Simulation summary

- orthorhombic HfTaB4 (space group Pmmm): DFT-HSE06 (remark: without LO-TO splitting) highest Γ-point phonon frequency 808 1/cm
- rhombohedral Hg2Zn3Se4Te (space group R3m), (0001) plane strained biaxially by +1%, remaining dimensions unchanged: SevenNet-l3i5+D3(BJ) (machine-learned potential) (remark: without LO-TO splitting) highest Γ-point phonon frequency 209 1/cm